Calculated properties

Calculations on a free-standing (101) film of 6 cation layers cut from tetragonal (P42/nmc) Hf0.5Zr0.5O2 (indexed on a 3.6 × 3.6 × 5.2 Å cell, Hf and Zr in alternate planes, bare, doped with 1 Ba for Hf and 1 O vacancy per 45 Å² cell, dopants in the second cation layer) with r2SCAN+rVV10 (remark: not checked against measurements; the doped film is only metastable) yield a mean effective coordination number of Ba of 7.9, a mean bond length of Ba of 2.576 Å, a mean Bader charge of Ba of 1.54 e, a shortest distance from Ba to O vacancy of 4.08 Å and a mean change in the bond vectors far from the dopants of 0.06 Å.